Compound	System	Functional	Remark	Calculated minority-channel Bi p gap-level centroid, E − E$_{VBM}$ [eV]	Calculated E − E$_{V}$ at the bottom of the minority-spin Bi p gap level [eV]	Calculated E$_{top}$(Bi p, minority spin, in gap) − E$_{VBM}$ [eV]	Occupation of the minority-spin Bi p level in the band gap [%]	Bi character of the minority-spin Bi p level in the band gap [%]
Bi-doped 4H-SiC (P6₃mc, 0.781% of C sites substituted, 3.8×10²⁰ cm⁻³)	ordered neutral h-site dopants, 4 Si neighbors, undoped-host lattice (r2SCAN), site sym. 3m, w/o SOC	LAK on r²SCAN geometries	not checked against measurements; another form is close in energy, and other methods may prefer it; its carriers are neither clearly free nor bound	0.39	0.15	0.69	100	28